Computed values

compound; case; theory; remark; net growth per cycle of iridium at a deposition temperature of 100 °C [atoms/nm²]; net growth per cycle of iridium at a deposition temperature of 200 °C [atoms/nm²]
Ir(MeCp)(COD)/O2 process for thermal ALD of Ir on Ir(111); doses: 10 Pa for 2 s then 100 Pa for 10 s, with 5 s purges, cod: 1,5-cyclooctadiene; a mean-field microkinetic model on optB88-vdW//rev-vdW-DF2 (worse than guessing on published processes); "this model missed its lab check; the model has no sink for the precursor's carbon, so any that stays limits growth; no growth of Ir, with solid IrO2 favoured; that may be false, as this functional puts deposition too far uphill"; 0.00; 0.00